Computed values

formula	system	method	remark	log10 of the backward rate constant in s⁻¹ (300 °C, per site at unit coverages)
reaction MoO2(acac)2* → MoO2(CH3C(O)CC(CH3)O)(acac)* + H* on Mo(110)	acac: acetylacetonate	harmonic transition-state theory on rev-vdW-DF2	this method missed its lab check on barriers; close to its periodic image, so may depend on the cell's size	-1.9